Computed values

* gas-phase dissociative electron attachment e⁻ + AlH2(NEt2) → AlH2⁻ + NEt2: B2GP-PLYP-D3(BJ)//ωB97X-D3(BJ) (remark: not checked against measurements) reaction threshold energy from thermochemistry at 0 K 3.10 eV
* the gas-phase ion-pair formation e⁻ + W(CO)2(NO) → W(CO)(NO)⁻ + CO⁺ + e⁻: r2SCAN-D4//ωB97X-D3(BJ) (remark: not checked against measurements) reaction threshold energy from thermochemistry at 0 K 14.36 eV
* process MoOI2(g) + e⁻ → MoI2(g) + O⁺(g) + 2e⁻: ωB97M-V//ωB97X-D3(BJ) (remark: not checked against measurements) reaction threshold energy from thermochemistry at 0 K 20.23 eV
* gas-phase dissociative ionization e⁻ + ZnCl(NEt2) → Zn(NEt2)⁺ + Cl + 2 e⁻: ωB97M-V//ωB97X-D3(BJ) (remark: not checked against measurements) reaction threshold energy from thermochemistry at 0 K 11.79 eV
* the gas-phase dissociative ionization e⁻ + GeOI → GeI⁺ + O + 2 e⁻: PBE0-D3(BJ)//ωB97X-D3(BJ) (remark: not checked against measurements) reaction threshold energy from thermochemistry at 0 K 11.31 eV
* the gas-phase ion-pair formation e⁻ + ScCl3(OH2) → ScCl3⁻ + H2O⁺ + e⁻: CCSD(T)//ωB97X-D3(BJ) (remark: not checked against measurements) reaction threshold energy from thermochemistry at 0 K 12.11 eV
* gas-phase ion-pair formation e⁻ + SiI(OMe)3 → Si(OMe)3⁺ + I⁻ + e⁻: ωB97M-V//ωB97X-D3(BJ) (remark: not checked against measurements) reaction threshold energy from thermochemistry at 0 K 6.65 eV
* formation of the CrF3⁺/F⁻ ion pair in electron collisions with free CrF4 molecules: B2GP-PLYP-D3(BJ)//ωB97X-D3(BJ) (remark: not checked against measurements) reaction threshold energy from thermochemistry at 0 K 11.76 eV
* gas-phase dissociative ionization e⁻ + iBu → C3H6⁺ + CH3 + 2 e⁻, parent molecule: isobutyl radical: CCSD(T)//ωB97X-D3(BJ) (remark: not checked against measurements) reaction threshold energy from thermochemistry at 0 K 10.58 eV
* gas-phase DEA reaction WClBr + e⁻ → WCl⁻ + Br: B2GP-PLYP-D3(BJ)//ωB97X-D3(BJ) (remark: not checked against measurements; includes a large, rough spin-orbit shift; a ground state's spin is unsure) reaction threshold energy from thermochemistry at 0 K 2.46 eV
* the gas-phase dissociative ionization e⁻ + HfCpBr2 → HfBr2 + Cp⁺ + 2 e⁻: PBE0-D3(BJ)//ωB97X-D3(BJ) (remark: not checked against measurements) reaction threshold energy from thermochemistry at 0 K 12.98 eV
* the gas-phase dissociative electron attachment e⁻ + GaHI → GaH + I⁻: PBE0-D3(BJ)//ωB97X-D3(BJ) (remark: not checked against measurements) reaction threshold energy from thermochemistry at 0 K -1.10 eV
* Si⁻ + Br channel of DEA to gaseous SiBr: CCSD(T)//ωB97X-D3(BJ) (remark: not checked against measurements) reaction threshold energy from thermochemistry at 0 K 2.26 eV
* the gas-phase dissociative ionization e⁻ + RhMe(CO) → Rh(CO) + CH3⁺ + 2 e⁻: PBE0-D3(BJ)//ωB97X-D3(BJ) (remark: not checked against measurements) reaction threshold energy from thermochemistry at 0 K 12.26 eV
* gas-phase dissociative electron attachment e⁻ + SiH3(CH2tBu) → SiH2(CH2tBu) + H⁻: ωB97M-V//ωB97X-D3(BJ) (remark: not checked against measurements) reaction threshold energy from thermochemistry at 0 K 3.18 eV
* reaction HfClBr(g) + e⁻ → HfBr(g) + Cl⁻(g): r2SCAN-D4//ωB97X-D3(BJ) (remark: not checked against measurements) reaction threshold energy from thermochemistry at 0 K 1.86 eV
* gas-phase dissociative electron attachment e⁻ + Cu(OEt) → Cu + OEt⁻: ωB97M-V//ωB97X-D3(BJ) (remark: not checked against measurements) reaction threshold energy from thermochemistry at 0 K 0.94 eV
* gas-phase dissociative electron attachment e⁻ + NbEtCl4 → NbCl4 + C2H5⁻: ωB97M-V//ωB97X-D3(BJ) (remark: not checked against measurements) reaction threshold energy from thermochemistry at 0 K 1.71 eV
* process MoF2Cl(g) + e⁻ → MoF2(g) + Cl⁺(g) + 2e⁻: ωB97M-V//ωB97X-D3(BJ) (remark: not checked against measurements) reaction threshold energy from thermochemistry at 0 K 17.15 eV
* gas-phase ion-pair process e⁻ + TaF3(OH) → TaF3⁺ + OH⁻ + e⁻: ωB97M-V//ωB97X-D3(BJ) (remark: not checked against measurements) reaction threshold energy from thermochemistry at 0 K 11.23 eV
* gas-phase ion-pair formation e⁻ + Ta(NtBu)(NEt2)2 → Ta(NtBu)(NEt2)⁻ + NEt2⁺ (rearranged) + e⁻: PBE0-D3(BJ)//ωB97X-D3(BJ) (remark: not checked against measurements) reaction threshold energy from thermochemistry at 0 K 8.51 eV
* gas-phase ion-pair formation e⁻ + Co(CO)(NO)(NCMe) → Co(NO)(NCMe)⁻ + CO⁺ + e⁻, NCMe: acetonitrile: r2SCAN-D4//ωB97X-D3(BJ) (remark: not checked against measurements) reaction threshold energy from thermochemistry at 0 K 14.49 eV
* gas-phase DEA reaction MoOFCl + e⁻ → MoFCl⁻ + O: r2SCAN-D4//ωB97X-D3(BJ) (remark: not checked against measurements) reaction threshold energy from thermochemistry at 0 K 4.97 eV
* the gas-phase ion-pair formation e⁻ + BBr3(CO) → BBr3⁻ + CO⁺ + e⁻: CCSD(T)//ωB97X-D3(BJ) (remark: not checked against measurements) reaction threshold energy from thermochemistry at 0 K 13.08 eV
* gas-phase dissociative ionization e⁻ + RuEt(CO)2 → Ru(CO)2⁺ + C2H5 + 2 e⁻: ωB97M-V//ωB97X-D3(BJ) (remark: not checked against measurements) reaction threshold energy from thermochemistry at 0 K 9.83 eV
* gas-phase dissociative ionization e⁻ + AuMe(CO) → AuMe⁺ + CO + 2 e⁻: ωB97M-V//ωB97X-D3(BJ) (remark: not checked against measurements) reaction threshold energy from thermochemistry at 0 K 10.62 eV
* gas-phase reaction e + IrCl(PF3) → PF3⁺ + IrCl + 2e: ωB97M-V//ωB97X-D3(BJ) (remark: not checked against measurements) reaction threshold energy from thermochemistry at 0 K 13.64 eV
* gas-phase dissociative ionization e⁻ + Sn(NHMe)4 → Sn(NHMe)3⁺ + NHMe + 2 e⁻: B2GP-PLYP-D3(BJ)//ωB97X-D3(BJ) (remark: not checked against measurements) reaction threshold energy from thermochemistry at 0 K 8.96 eV
* gas-phase DEA reaction TeCl(NCO) + e⁻ → Te(NCO)⁻ + Cl: PBE0-D3(BJ)//ωB97X-D3(BJ) (remark: not checked against measurements) reaction threshold energy from thermochemistry at 0 K 0.17 eV
* electron-attachment-induced fragmentation of an isolated (AlH3)2 cluster into AlH3⁻ and AlH3: ωB97M-V//ωB97X-D3(BJ) (remark: not checked against measurements) reaction threshold energy from thermochemistry at 0 K 1.13 eV
* gas-phase ion-pair formation e⁻ + SbH2Me → SbH2⁻ + CH3⁺ + e⁻: B2GP-PLYP-D3(BJ)//ωB97X-D3(BJ) (remark: not checked against measurements) reaction threshold energy from thermochemistry at 0 K 10.85 eV
* the gas-phase dissociative ionization e⁻ + Hf(NMe2)(OH) → Hf(NMe2)⁺ + OH + 2 e⁻: CCSD(T)//ωB97X-D3(BJ) (remark: not checked against measurements; spin-contaminated) reaction threshold energy from thermochemistry at 0 K 11.63 eV